Cu2NiCo (P-6m2, no. 187), Zn(Cu) (next to 6 Cu and 6 Ni), 6.25% Zn / MGGAC / density of states within about 0.4 eV of the Fermi level: 0.642 states/eV per atom / spin polarisation near the Fermi level: -46.15 % / net spin moment of the cell: 17.58 μB / largest spin moment on one atom: 1.940 μB
Al11RhLa (P-1, no. 2), V(Al)^{0} (next to 12 Al, 1 La and 1 Rh), 26-atom cell / DFT (PBEsol) / density of states within about 0.4 eV of the Fermi level: 0.416 states/eV per atom
Pd2Li (Fd-3m, no. 227) / DFT (PBEsol) / density of states within about 0.4 eV of the Fermi level: 0.439 states/eV per atom
AlRh5 (Cmmm, no. 65) / DFT (r2SCAN) / density of states within about 0.4 eV of the Fermi level: 1.077 states/eV per atom
PbY3C (Pm-3m, no. 221), Ge(Pb), 1 in 8 / DFT (PBEsol) / density of states within about 0.4 eV of the Fermi level: 0.427 states/eV per atom
TiZrS2Se2 (C2/m, no. 12) / DFT (LDA) / density of states within about 0.4 eV of the Fermi level: 0.347 states/eV per atom
V2Ta5C7 (R-3m, no. 166), P(C) (site 4 of 4), 14.3% P / hybrid DFT (HSE06) / density of states within about 0.4 eV of the Fermi level: 0.334 states/eV per atom
Ru2B3 (P63/mmc), Ta substituting for Ru, 1 in 16 / HISS+SOC / density of states within about 0.4 eV of the Fermi level: 0.147 states/eV per atom
Rh3NiTa2 (C2, no. 5) / optPBE-vdW / density of states within about 0.4 eV of the Fermi level: 1.060 states/eV per atom
SnIn5Ag3 (Cm, no. 8), V(Ag)^{0} (next to 2 Ag, 6 In and 2 Sn), 27-atom cell / DFT (PBEsol) / density of states within about 0.4 eV of the Fermi level: 0.406 states/eV per atom
Cd2Mg2S3Te (Cmmm, no. 65) / hybrid DFT (HSE06) / density of states within about 0.4 eV of the Fermi level: 0.049 states/eV per atom
Nb4InTe4Se4 (F-43m), neutral Nb-on-Se antisite, 52-atom cell / hybrid DFT (HSE06) (remark: doubtful: the cells may differ in a second way, such as a distortion that only some of them made, so their differences needn't come from the stated change) / density of states within about 0.4 eV of the Fermi level: 0.253 states/eV per atom
SnCuCa (Pnma, no. 62), As(Sn), 1 in 8 / DFT (PBEsol) / density of states within about 0.4 eV of the Fermi level: 0.401 states/eV per atom
Ti2Cu (Fmmm) / DFT (PBEsol) / density of states within about 0.4 eV of the Fermi level: 0.791 states/eV per atom
ZrHf7C3N5 (P3m1, no. 156), O(N) (site 1 of 5), 5% O / DFT (r2SCAN) / density of states within about 0.4 eV of the Fermi level: 0.242 states/eV per atom
Ni3Mo (P63/mmc, no. 194) / DFT (r2SCAN) / density of states within about 0.4 eV of the Fermi level: 1.011 states/eV per atom
PdZr2Hf (P4/mmm, no. 123), Ni(Pd), 1 in 8 / r²SCAN+rVV10 / density of states within about 0.4 eV of the Fermi level: 0.902 states/eV per atom
SnTaK2O6 (Fm-3m, no. 225), Sb(Sn), 1 in 4 / DFT (r2SCAN) / density of states within about 0.4 eV of the Fermi level: 0.420 states/eV per atom
NiSr2Ge2 (C2/m, no. 12) / HISS / density of states within about 0.4 eV of the Fermi level: 0.458 states/eV per atom
Mg2YAu (F-43m) / MS1 / density of states within about 0.4 eV of the Fermi level: 0.494 states/eV per atom
RhNb (P4/mmm, no. 123), Cr(Nb), 1 in 16 / hybrid DFT (HSE06) / density of states within about 0.4 eV of the Fermi level: 0.625 states/eV per atom
GaCu4Y5 (P4/mmm, no. 123) / DFT (PBEsol) / density of states within about 0.4 eV of the Fermi level: 0.738 states/eV per atom
NbZrCN (P4mm, no. 99), Hf(Nb) (next to 1 C and 5 N), 12.5% Hf / hybrid DFT (HSE06) / density of states within about 0.4 eV of the Fermi level: 0.276 states/eV per atom
Al10Ag5Cd (Cm, no. 8), close pair / hybrid DFT (HSE06) / density of states within about 0.4 eV of the Fermi level: 0.286 states/eV per atom